Simulation summary

[r2SCAN] a-In-Zn-O (cation ratio In:Zn = 1:5), O atom (bonded to 4 Zn; 2.65 Å from the defect) at an O vacancy with one H 3.5 Å away (charge -1; as H on metal; the missing O was bonded to 1 In and 3 Zn; the metals nearest to the vacant site are In at 1.6 Å, Zn at 1.9 Å, Zn at 2.6 Å, Zn at 2.6 Å and Zn at 3.0 Å) (remark: such values missed their lab check; a learned potential made the glass; metals trap two of the electrons, and in HSE06 such forms are almost never as stable as charge +1; includes a lasting rearrangement of the glass): NQCC C_Q for ¹⁷O = 2.63 MHz, quadrupole asymmetry parameter η = 0.36
[LAK on r2SCAN geometries] amorphous In-Zn oxide (In:Zn = 1:2), O atom (neighbours Zn at 1.94 Å (which has 3 O), Zn at 2.03 Å (4 O), In at 2.19 Å (6 O), In at 2.28 Å (6 O); 2.77 Å from the defect) at an O vacancy holding one H (charge -1; as H on metal; the missing O was bonded to 4 Zn; nearest metals Zn at 1.8 Å, Zn at 1.8 Å, Zn at 2.0 Å, Zn at 2.1 Å and Zn at 2.9 Å) (remark: such values missed their lab check; a learned potential made the glass; it may ionize in a larger cell; metals trap two of the electrons, and in HSE06 such forms are almost never as stable as charge +1): NQCC C_Q for ¹⁷O = 2.38 MHz, quadrupole asymmetry parameter η = 0.56
[HSE06 on r2SCAN geometries] amorphous Ga-Zn oxide (Ga:Zn = 1:2), O atom (bonded to 1 Ga and 2 Zn; 3.04 Å from the defect) at an O vacancy (charge 0; the missing O was bonded to 1 Ga and 2 Zn; nearest metals Zn at 1.6 Å, Zn at 1.6 Å, Ga at 1.6 Å, Zn at 3.3 Å and Zn at 3.4 Å) (remark: such values missed their lab check; a learned potential made the glass; the sign means little, as η is near 1): NQCC C_Q for ¹⁷O = 5.33 MHz
[r2SCAN with semicore states] amorphous In-Ga-Zn oxide (In:Ga:Zn = 1:1:4), O atom (bonded to 1 Ga and 2 Zn at 1.81 to 1.91 Å), defect-free, quenched sample 6 (remark: such values missed their lab check; a learned potential made the glass): NQCC C_Q for ¹⁷O = 4.84 MHz
[r2SCAN with semicore states] a-Ga-Zn-O (cation ratio Ga:Zn = 5:1), O atom (bonded to 3 Ga at 1.83 to 1.95 Å) (the 3rd highest in coupling of 3 such), non-defective cell, melt-quench realization 4 (remark: such values missed their lab check; a learned potential made the glass): NQCC C_Q for ¹⁷O = 4.01 MHz
[r2SCAN with semicore states] a-In-Ga-O (cation ratio In:Ga = 3:1), O atom (bonded to 3 In and 1 Ga at 1.90 to 2.34 Å), non-defective cell, melt-quench realization 6 (remark: such values missed their lab check; a learned potential made the glass): NQCC C_Q for ¹⁷O = 1.92 MHz
[r2SCAN] amorphous 5:1:6 indium-gallium-zinc oxide, O atom (bonded to 1 In and 3 Zn; 3.32 Å from the defect) at an O vacancy (charge 0; the missing O was bonded to 4 Zn; nearest metals Zn at 1.6 Å, Zn at 1.6 Å, Zn at 1.7 Å, Zn at 2.1 Å and Ga at 3.5 Å) (remark: such values missed their lab check; a learned potential made the glass): NQCC C_Q for ¹⁷O = 2.27 MHz, quadrupole asymmetry parameter η = 0.23
[LAK on r2SCAN geometries] amorphous In-Zn oxide (In:Zn = 5:1), O atom (bonded to 4 In; 2.36 Å from the defect) at an O vacancy with one H 2.3 Å away (charge -1; as H on metal; the missing O was bonded to 1 In and 2 Zn; the metals nearest to the vacant site are Zn at 1.5 Å, Zn at 1.6 Å, In at 1.8 Å, In at 3.0 Å and In at 3.7 Å) (remark: such values missed their lab check; a learned potential made the glass; it may ionize in a larger cell; metals trap two of the electrons, and in HSE06 such forms are almost never as stable as charge +1): NQCC C_Q for ¹⁷O = -2.05 MHz